With RPBE//r2SCAN+rVV10, we obtain for the etch step HF(g) → F (on 1 Ti) + H (on 1 O), with the surface's Ti-F formed (HF splitting its H-F bond, starting over Ti and O) on fluorinated anatase TiO2(001), with 4.7 terminal F per nm² (1.28 nm² cell) (remark: not checked against measurements; other bonds change too) an E_product − E_reactants for the same dissociation (reactants separated, product the lowest in energy found and possibly bonded otherwise than written) of -0.31 eV.